Computed values

dissociation of adsorbed H$_{2}$ into 2 adsorbed H atoms on Ir(211) at an O precoverage of 9.1 nm⁻², 1.09 nm² cell by RPBE//rev-vdW-DF2 (remark: the layer has a lower arrangement that the search missed; the search may have missed a lower arrangement of the layer; the saddle is mainly another motion than the bond's breaking; the clean surface's value is doubtful) → transition-state energy relative to that on the clean surface, both referenced to the gas phase 0.15 eV
reaction Rh(hfac)(CO)$_{2}$* → Rh(CF$_{3}$C(O)CC(CF$_{3}$)O)(CO)$_{2}$* + H* on Rh(211) precovered with 5.6 NH per nm², 1.78 nm² cell, hfac: hexafluoroacetylacetonate by optB88-vdW//rev-vdW-DF2 (remark: the same calculation in rev-vdW-DF2 missed its lab check on clean surfaces' barriers; it binds differently on the clean surface) → transition-state energy relative to that on the clean surface, both referenced to the gas phase 1.27 eV
reaction Ru(C2H5)Cp(CO)2* + H* → Ru(C2H5)(CO)2* + CpH* on Ru(10-15) precovered with 11.8 H per nm², 1.69 nm² cell by r2SCAN+rVV10//rev-vdW-DF2 (remark: the same calculation in rev-vdW-DF2 missed its lab check on clean surfaces' barriers; only an estimate, as no saddle converged; it binds differently on the clean surface; the clean surface's cell may differ in width; the clean surface's value is doubtful) → transition-state energy relative to that on the clean surface, both referenced to the gas phase 2.77 eV
the reaction HF* → F* + H* on Si-terminated Mo3Si(110) precovered with 8.9 F per nm², 1.35 nm² cell by rev-vdW-DF2 (remark: this method missed its lab check on clean surfaces' barriers; the surface itself rearranges; it binds differently on the clean surface) → transition-state energy relative to that on the clean surface, both referenced to the gas phase -0.05 eV
the reaction ScCp2Cl* → ScCp2* + Cl* on Al/Sc-terminated Al3Sc(111) precovered with 15.3 Al per nm², 2.03 nm² cell by rev-vdW-DF2 (remark: this method missed its lab check on clean surfaces' barriers; the surface itself rearranges; the layer rearranges into a higher form than its reference, and a lower one may exist; only an estimate, as no saddle converged; it binds differently on the clean surface) → transition-state energy relative to that on the clean surface, both referenced to the gas phase 0.21 eV
surface reaction HCOOH_ads → HCOO_ads + H_ads on Mo(321) with 9.0 × 10¹⁴ cm⁻² of preadsorbed CO, 1.11 nm² cell by RPBE//rev-vdW-DF2 (remark: the layer has a lower arrangement that the search missed; the search may have missed a lower arrangement of the layer) → transition-state energy relative to that on the clean surface, both referenced to the gas phase 1.02 eV
reaction Mo((CH3)3CN)2(N(CH3)2)2* → Mo((CH3)3CN)2(N(CH3)2)* + N(CH3)2* on Si-terminated tetragonal MoSi2(112) precovered with 2.4 N(CH3)2 per nm², 1.65 nm² cell by optB88-vdW//rev-vdW-DF2 (remark: the same calculation in rev-vdW-DF2 missed its lab check on clean surfaces' barriers; the surface itself rearranges; the layer rearranges into a higher form than its reference, and a lower one may exist; the clean surface was searched harder than the layer; it binds differently on the clean surface) → transition-state energy relative to that on the clean surface, both referenced to the gas phase 1.37 eV
adsorbed Co(CO)$_{3}$(NO) splitting into adsorbed Co(CO)$_{2}$(NO) and adsorbed CO on the Si-terminated (111) facet of CoSi$_{2}$, precovered with 3.6 CO nm⁻², 1.12 nm² cell by r2SCAN+rVV10//rev-vdW-DF2 (remark: the same calculation in rev-vdW-DF2 missed its lab check on clean surfaces' barriers; it binds differently on the clean surface; the clean surface's value is doubtful) → transition-state energy relative to that on the clean surface, both referenced to the gas phase -0.29 eV
reaction Al(dmap)* → Al* + dmap* on Al-terminated θ-CuAl2(001) precovered with 2.7 dmap per nm², 1.83 nm² cell, dmap: 1-dimethylamino-2-propoxide by r2SCAN+rVV10//rev-vdW-DF2 (remark: the same calculation in rev-vdW-DF2 missed its lab check on clean surfaces' barriers; the layer rearranges into a higher form than its reference, and a lower one may exist; the search may have missed a lower arrangement of the layer; only an estimate, as no saddle converged; it binds differently on the clean surface; the clean surface's cell may differ in width; the clean surface's value is doubtful) → transition-state energy relative to that on the clean surface, both referenced to the gas phase 2.16 eV
hydrogen transfer to the surface (SiH$_{3}$N(CH$_{3}$)$_{2}$* → SiH$_{2}$N(CH$_{3}$)$_{2}$* + H*) on Si-terminated NbSi$_{2}$(10$\bar{1}$2) with an initial Si adatom density of 13.7 nm⁻², 1.53 nm² cell by RPBE//rev-vdW-DF2 (remark: the layer has a lower arrangement that the search missed; the barrier may be too high, as the path starts above the reactants' lowest state; it binds differently on the clean surface) → transition-state energy relative to that on the clean surface, both referenced to the gas phase 1.25 eV
H loss from adsorbed SiHCl$_{3}$ to give SiCl$_{3}$* and H* on the Co/Si termination of CoSi(100) after preadsorption of 3.4 CO/nm², 1.17 nm² cell by optB88-vdW//rev-vdW-DF2 (remark: the same calculation in rev-vdW-DF2 missed its lab check on clean surfaces' barriers; an earlier saddle may be higher; the clean surface's value is doubtful) → transition-state energy relative to that on the clean surface, both referenced to the gas phase 0.15 eV